DFT results

compound & symmetry & system & theory & result \\
\hline
sulvanite copper niobium selenide & - & - & r2SCAN+SOC & S$_{undoped}$(900 K) 70 μV K⁻¹ \\
Hg(NH$_2$)Cl (mercuric amidochloride) & Pmma, orthorhombic & - & r2SCAN+rVV10 & centroid of the Hg-projected phonon DOS 80 1/cm; centroid of the N-projected phonon DOS 617 1/cm; centroid of the H-projected phonon DOS 1723 1/cm; centroid of the Cl-projected phonon DOS 120 1/cm \\
GeMnSr & P4/nmm, tetragonal & evaluated at temperature T = 300 K & r2SCAN+rVV10 & percentage ratio of third-order to harmonic forces under classical thermal sampling 18; percent of heat-carrying phonon scattering due to four-phonon processes 8; Wigner coherence term as a percentage of total κ$_L$ 1 \\
matlockite lead chlorofluoride & - & - & r2SCAN meta-GGA & upper limit of the phonon spectrum 353 1/cm; zone-center wavenumber ν$_{LO}$ of the highest longitudinal mode 352 1/cm; DOS-weighted average phonon frequency ω$_{av}$ 138 1/cm; Debye temperature Θ$_D$ based on the mean phonon frequency ⟨ω⟩ 265 K; largest gap in the vibrational density of states (VDOS) 0 1/cm; zero-point vibrational energy (ZPVE) 25.7 meV/atom \\